Simulation summary

1. orthorhombic Cu2O5V (Pnnm): DFT-r2SCAN V–O nearest-neighbor distance 1.66 Å, Cu–O nearest-neighbor distance 1.84 Å
2. rhombohedral CrF6Fe (R-3): r2SCAN+U Cr–F nearest-neighbor distance 1.91 Å, Fe–F nearest-neighbor distance 1.94 Å
3. trigonal MnO6SeSr (P312): r2SCAN+U Se–O nearest-neighbor distance 1.80 Å, Mn–O nearest-neighbor distance 1.90 Å, Sr–O nearest-neighbor distance 2.51 Å
4. CaNi7O12 (Im-3): r2SCAN+U Ni–O nearest-neighbor distance 1.86 Å, Ca–O nearest-neighbor distance 2.57 Å
5. trigonal AlCNSi (P3m1): DFT-r2SCAN Si–N nearest-neighbor distance 1.81 Å, Si–C nearest-neighbor distance 1.87 Å, Al–N nearest-neighbor distance 1.90 Å
6. YbNiAl2 (Cmcm): DFT-r2SCAN Ni–Al nearest-neighbor distance 2.44 Å, Yb–Ni nearest-neighbor distance 2.76 Å
7. Lu2MgS4 (Fd-3m): DFT-r2SCAN Mg–S nearest-neighbor distance 2.48 Å, Lu–S nearest-neighbor distance 2.68 Å
8. trigonal In3N2Y9 (P-3m1): DFT-r2SCAN Y–N nearest-neighbor distance 2.38 Å, Y–In nearest-neighbor distance 3.42 Å